Simulation summary

| crystal | space group | case | theory | remark | result |
|---|---|---|---|---|---|
| monoclinic Ga2O3 | - | substitutional Ta impurity at the Ga site, most favourable atomic arrangement for each defect charge | DD-r2SCAN | not checked against measurements | V_rel (q = +2, E_F = VBM) 6.2 Å^3; relaxation volume ΔV_rel of the +2 charge state, Fermi energy at the conduction band edge 20.6 Å^3; strain derivative of the defect formation energy, dE_f/dε, for biaxial tension in the (001) plane, q = +2, E_F at the VBM -74 meV/%; rate of change of formation energy with axial tensile strain, stress applied along [100] only, charge +2, electron chemical potential at the valence band maximum 3 meV/% |
| Si | - | Ru interstitial defect, most favourable atomic arrangement for each defect charge | r2SCAN | - | relaxation volume ΔV_rel of the 0 charge state 2.2 Å^3; strain derivative of the formation energy in charge state 0 under tensile biaxial strain in the (001) plane -17 meV/%; ∂E_form/∂ε for [110] uniaxial loading with free lateral relaxation, tensile strain positive, charge 0 -8 meV/% |
| zinc blende BN | - | defect pair of a H interstitial defect and a substitutional Si impurity at the B site, most favourable atomic arrangement for each defect charge | HSE06 | not checked against measurements | relaxation volume ΔV_rel of the 0 charge state 9.6 Å^3; strain derivative of the formation energy in charge state 0 under tensile biaxial strain in the (001) plane -376 meV/%; minimum ∂E_form/∂ε over orientations, uniaxial tension along [110] with lateral relaxation, charge state 0 -216 meV/%; strain derivative of the defect formation energy for uniaxial stress along [110] (tensile strain positive), charge state 0, maximum over defect orientations -163 meV/% |
| diamond (C) | - | B interstitial defect, most favourable atomic arrangement for each defect charge | r2SCAN | a doubtful state | relaxation volume ΔV_rel of the 0 charge state 11.7 Å^3; lower bound over defect orientations of the formation energy change per unit tensile biaxial strain in the (001) plane, defect charge 0 -710 meV/%; (dE_f/dε_∥)_max over orientations, (001) biaxial strain, tension positive, q = 0 -338 meV/%; minimum ∂E_form/∂ε over orientations, uniaxial tension along [110] with lateral relaxation, charge state 0 -490 meV/%; strain derivative of the defect formation energy for uniaxial stress along [110] (tensile strain positive), charge state 0, maximum over defect orientations -147 meV/% |
| Ta | Im-3m | substitutional P | r2SCAN | - | ΔV_rel, 216-site supercell -5.7 Å^3; minimum interatomic distance between the defect atom and Ta 2.82 Å; Bader charge on the P point-defect atom -1.37 e |
| AlN | - | defect pair of a substitutional Si impurity at the Al site and a substitutional B impurity at the Al site, most favourable atomic arrangement for each defect charge | r2SCAN | not checked against measurements | V_rel (q = -1, E_F = VBM) -4.7 Å^3; relaxation volume ΔV_rel of the -1 charge state, Fermi energy at the conduction band edge -11.4 Å^3; strain derivative of the defect formation energy, dE_f/dε, for biaxial tension in the (001) plane, q = -1, E_F at the VBM -2 meV/%; strain derivative of the defect formation energy for uniaxial stress along [100] (tensile strain positive), charge state -1, E_F at the VBM, minimum over defect orientations -60 meV/%; max. dE_f/dε over orientations (uniaxial stress ∥ [100], tensile ε > 0, q = -1, E_F = E_VBM) 89 meV/% |
| sapphire (Al2O3) | - | defect pair of an O vacancy and an O vacancy, most favourable atomic arrangement for each defect charge | r2SCAN | not checked against measurements | V_rel (q = +2, E_F = VBM) 3.1 Å^3; relaxation volume ΔV_rel of the +2 charge state, Fermi energy at the conduction band edge 19.0 Å^3; strain derivative of the defect formation energy, dE_f/dε, for biaxial tension in the (001) plane, q = +2, E_F at the VBM 92 meV/%; strain derivative of the defect formation energy for uniaxial stress along [100] (tensile strain positive), charge state +2, E_F at the VBM, minimum over defect orientations 11 meV/%; max. dE_f/dε over orientations (uniaxial stress ∥ [100], tensile ε > 0, q = +2, E_F = E_VBM) 58 meV/% |
| Ge | - | defect pair of a H interstitial defect and substitutional As, most favourable atomic arrangement for each defect charge | HSE06 | - | relaxation volume ΔV_rel of the 0 charge state 6.2 Å^3; strain derivative of the formation energy in charge state 0 under tensile biaxial strain in the (001) plane -37 meV/%; minimum ∂E_form/∂ε over orientations, uniaxial tension along [110] with lateral relaxation, charge state 0 -31 meV/%; strain derivative of the defect formation energy for uniaxial stress along [110] (tensile strain positive), charge state 0, maximum over defect orientations -4 meV/% |
| InGaZnO4 | P2/m | defect pair of a substitutional Li impurity at the Zn site and a substitutional Li impurity at the Zn site, cation-ordered cell, minimum-energy defect configuration for every charge state | r2SCAN | not checked against measurements | V_rel (q = -1, E_F = VBM) -4.7 Å^3; relaxation volume ΔV_rel of the -1 charge state, Fermi energy at the conduction band edge -7.9 Å^3 |
| Mo | Im-3m | B interstitial defect, ground-state configuration, B adjacent to 6 Mo | r2SCAN | rough, from a coarse k-mesh | relaxation volume 9.5 Å^3 |
| MgO | - | defect pair of a substitutional F impurity at the O site and a substitutional F impurity at the O site, most favourable atomic arrangement for each defect charge | HSE06 | not checked against measurements | relaxation volume ΔV_rel of the 0 charge state 16.1 Å^3; lower bound over defect orientations of the formation energy change per unit tensile biaxial strain in the (001) plane, defect charge 0 -271 meV/%; (dE_f/dε_∥)_max over orientations, (001) biaxial strain, tension positive, q = 0 -207 meV/%; minimum ∂E_form/∂ε over orientations, uniaxial tension along [110] with lateral relaxation, charge state 0 -165 meV/%; strain derivative of the defect formation energy for uniaxial stress along [110] (tensile strain positive), charge state 0, maximum over defect orientations -93 meV/% |
| InP | - | substitutional Li impurity at the In site, most favourable atomic arrangement for each defect charge | r2SCAN | - | V_rel (q = -2, E_F = VBM) -8.4 Å^3; relaxation volume ΔV_rel of the -2 charge state, Fermi energy at the conduction band edge -35.8 Å^3; strain derivative of the defect formation energy, dE_f/dε, for biaxial tension in the (001) plane, q = -2, E_F at the VBM 33 meV/%; rate of change of formation energy with axial tensile strain, stress applied along [110] only, charge -2, electron chemical potential at the valence band maximum 16 meV/% |